{"compound": "clean, distorted cubic TaN(100) surface", "system": "surface Ta atom (bonded to 5 N, and to S of the adsorbate; 0.6 Å below the adsorbate-free surface's top heavy atom) beside intact adsorbed MeSH, coverage 0.65 per nm²", "method": "RPBE ΔSCF on r²SCAN+rVV10 geometries", "remark": "its lab check passed, but had no case like this; the thin slab distorts; the surface is metastable, as it has a lower form; the slab is probably too thin, so it may be 0.4 eV off", "Ta 4f7/2 binding energy shift relative to the substrate peak [eV]": -0.17}
{"compound": "H-terminated Si0.5Ge0.5(100)-(2×1) (one H per dimer atom)", "system": "Ta atom (bonded to H and 5 Cl) of intact adsorbed TaCl5, coverage 0.82 per nm²", "method": "r²SCAN ΔSCF on r²SCAN+rVV10 geometries", "remark": "not checked against measurements; one random arrangement of the alloy; less sure, as electrons probably drifted into a level that the hole pulls down; less sure for a transition metal in a compound", "shift in Ta 4f7/2 core ionisation energy relative to tantalum attached to 5 Cl in TaCl5 gas [eV]": -2.35, "Ta 4f7/2 final-state shift (screening part only) vs. Ta bonded to 5 Cl in TaCl5(g) [eV]": -1.72}
{"compound": "β-Si3N4 (0001) surface without adsorbates", "system": "Ta atom (bonded to 5 N, and to N of the surface) of intact adsorbed Ta(NMe2)5, coverage 0.67 per nm²", "method": "HSE06 ΔSCF on r²SCAN+rVV10 geometries", "remark": "not checked against measurements; the surface is metastable, as it has a lower form; at best metastable, as a reacted form is lower; less sure, as electrons probably drifted into a level that the hole pulls down; less sure for a transition metal in a compound", "Ta 4f7/2 core-level binding-energy shift relative to Ta with 5 N neighbours in gaseous PDMAT [eV]": 2.09}
{"compound": "clean m-HfO2(-111)", "system": "Ta atom (in F4Ta; bonded to 4 F, and to 3 O of the surface) of reacted TaF5 (split into F4Ta (on Hf and O) and F (on Hf)), coverage 0.76 per nm²", "method": "HSE06 ΔSCF on r²SCAN+rVV10 geometries", "remark": "not checked against measurements; other products may be lower; less sure for a transition metal in a compound", "shift in Ta 4f7/2 core ionisation energy relative to tantalum attached to 5 F in TaF5 gas [eV]": -3.52}
{"compound": "a-Ta2O5 with OH coverage of 4.7 nm⁻²", "system": "surface Ta atom (bonded to 6 O; 3.8 Å below the adsorbate-free surface's top heavy atom) beside intact adsorbed pyridine, coverage 0.79 per nm²", "method": "r²SCAN ΔSCF on r²SCAN+rVV10 geometries", "remark": "its lab check passed, but had no case like this; one small patch, and a learned potential made the glass; the surface is metastable, as it has a lower form; less sure for a transition metal in a compound", "Ta 4f7/2 binding energy shift relative to the substrate peak [eV]": -0.03, "initial-state contribution to the substrate-referenced tantalum 4f7/2 binding-energy shift [eV]": -0.09, "Ta 4f7/2 final-state shift vs. the substrate line [eV]": 0.06}